First-principles data

monoclinic GeSi<sub>2</sub>O<sub>6</sub> (C2), -2% uniaxial strain along [001] by rigid-ion Morse (force field) -> atomic volume 14 A^3/atom
rhombohedral Bi<sub>2</sub>NdLa (R-3m), -1.5% biaxial strain in the (0001) plane by DFT-PBE -> atomic volume 36 A^3/atom